Calculated properties

Compound, Space group, System, Method, Remark, Result
"fluorinated wurtzite ZnO(0001), with 5.6 bridging F per nm²", -, "recoil ejection of F from the surface, kick along the outward normal to the F atom, which has 3 F-Zn bonds to the surface and lies 0.01 Å below the highest atom, 1.08 nm² cell at 0 K, one trajectory after a recoil of 5.553 eV", r²SCAN molecular dynamics, the fragment may still share charge with the slab where its flight was stopped, net upward shift of the fluorine atom 7.32 fs into the trajectory 0.54 angstrom; net upward shift of the fluorine atom 15.45 fs into the trajectory 1.07 angstrom; net upward shift of the fluorine atom 23.26 fs into the trajectory 1.51 angstrom; net upward shift of the fluorine atom 34.26 fs into the trajectory 2.05 angstrom; net upward shift of the fluorine atom 46.98 fs into the trajectory 2.58 angstrom
Ir, "Fm-3m, no. 225", "random distribution of Mo on the Ir sublattice, 12.0 per 100 lattice sites", PBEsol, -, DOS at E_F 0.83 states/(eV atom)
crystalline Cu2O, Pn-3m, etch reaction 1/2 Cu2O(s) + HCl(g) + CO(g) → CuCl(CO)(g) + 0.5 H2O(g), HSE06-D3(BJ)//r²SCAN+rVV10, only r2SCAN+rVV10 has a lab check's verdict, ΔE_overall per atom removed -0.26 eV
the reaction CH3OH* → CH3O* + H* on Rh(211) precovered with 1.7 hfac per nm², -, "1.78 nm² cell, hfac: hexafluoroacetylacetonate", optB88-vdW//rev-vdW-DF2, the same calculation in rev-vdW-DF2 missed its lab check on clean surfaces' barriers; the layer has a lower arrangement that the search missed; the search may have missed a lower arrangement of the layer, activation energy from the adsorbed reactant 1.09 eV; reverse barrier referenced to the products adsorbed separately 1.19 eV
"SiO2(101) (α-cristobalite, 4.9 single silanols/nm²)", -, "reaction O-B(OiPr)2* + H2O → O-B(OH)(OiPr)* + iPrOH (co-reactant's ligand exchange; following O-H* + B(OiPr)3 → O-B(OiPr)2* + iPrOH; the grafted B is bonded to one O of the surface), 1.63 nm² cell", transition-state theory on HSE06-D3(BJ)//r²SCAN+rVV10, r2SCAN+rVV10 missed its lab check on barriers; the products lie above the transition state, decadic logarithm of the unimolecular rate constant (s⁻¹) for reaction of the adsorbed complex at 300 °C 5.7; decadic logarithm of the unimolecular rate constant (s⁻¹) for reaction of the adsorbed complex at 400 °C 6.5
product complex of the gas-phase ligand exchange Mo(CH2CHCH2)Cp(CO)2 + GeH4 → MoHCp(CO)2 + GeH3CH2CHCH2, -, singlet, ωB97M-V//ωB97X-D3(BJ), not checked against measurements, enthalpy relative to the separated reactants at 298 K 25.7 kJ mol⁻¹
rutile GeO2, -, "Co replacing Ge (Co(Ge)), net spin 0 μB at charge -1 and 1 μB at charge -2, in a metastable form at charge -2", HSE06, a lower electronic state was found; such values missed their lab check, "lattice relaxation energy in charge state -1, starting from the relaxed structure of charge state -2 1.09 eV; Huang–Rhys factor in charge state -1, starting from the geometry of charge state -2 15; effective phonon energy at charge -1, -1/-2 configuration coordinate 68 meV; lattice relaxation energy in charge state -2, starting from the relaxed structure of charge state -1 1.09 eV; Huang–Rhys factor in charge state -2, starting from the geometry of charge state -1 15; effective phonon energy at charge -2, -1/-2 configuration coordinate 66 meV"
"MFM capacitor at V = 0 (film: Pca21 Hf0.5Zr0.5O2 (111), both electrodes: Ru (0001))", -, "6 cation planes thick, ordered alloy, hcp Ru strained to fit the film, abrupt single-domain model, polarization counted from cubic fluorite, with Zr in place of all the outermost cations at its top interface, polarized toward the top interface", PBEsol with a finer k-mesh on r²SCAN+rVV10 geometries, the same calculation in HSE06 missed its lab check, n-type SBH (polarization away from the interface) 1.56 eV; n-type Schottky barrier with polarisation pointing towards the interface 1.81 eV; hole barrier height for polarization directed away from the interface 2.45 eV; hole Schottky barrier height with polarization pointing toward the interface 2.20 eV
clean Cu(111) surface, -, "O atom (bonded to C and Ge, and to Cu of the surface; O-C 1.42 Å, O-Ge 2.03 Å, O-surface Cu 1.99 Å; one of 2 alike) of intact adsorbed Ge(OMe)4, coverage 1.14 per nm²", RPBE ΔSCF on r²SCAN+rVV10 geometries, "not checked against measurements; at best metastable, as a reacted form is lower", "core-level O 1s binding-energy shift (relative to O bonded to C and Ge in gaseous Ge(OMe)4, after adding the adsorbate-free surface's work function) -2.74 eV"
gaseous Hf(OH), -, name: hydroxohafnium, binary-encounter-Bethe (BEB) theory on Hartree-Fock orbitals with an ωB97M-V threshold, not checked against measurements; its ionization threshold is unsure, total electron-impact ionization cross section at 8 eV 0.994 Å²; total electron-impact ionization cross section at 10 eV 2.42 Å²; total electron-impact ionization cross section at 12 eV 3.54 Å²
"amorphous multicomponent oxide with In, Ga and Zn cations in a mole ratio of 1:4:1", -, "O atom (bonded to 1 In, 1 Ga and 1 Zn at 1.81 to 2.12 Å), defect-free, quenched sample 7", LAK on r²SCAN geometries, such values missed their lab check; a learned potential made the glass, electric quadrupole coupling constant C_Q of the O-17 nucleus 4.44 MHz
"amorphous multicomponent oxide with In, Ga and Zn cations in a mole ratio of 5:1:3", -, "O atom (bonded to 2 In and 2 Zn; 3.23 Å from the defect) at interstitial H (charge -1; as H on metal; nearest metals In at 1.8 Å, In at 1.9 Å, Zn at 2.7 Å, Zn at 3.4 Å and In at 3.4 Å)", HSE06 on r²SCAN geometries, "such values missed their lab check; a learned potential made the glass; usually not the lowest form at this charge; includes a lasting rearrangement of the glass; the sign means little, as η is near 1", electric quadrupole coupling constant C_Q of the O-17 nucleus 2.43 MHz